Simulation summary

iron titanium nitride (Fe3TiN4) [R-3m, No. 166] was studied in OFR2, where its total magnetic moment per atom equals 0.00 Bohr magnetons per atom.
calcium indium antimonide (Ca5In2Sb6) [Pbam, No. 55] was studied in r2SCAN+rVV10, where its total magnetic moment per atom equals 0.00 Bohr magnetons per atom.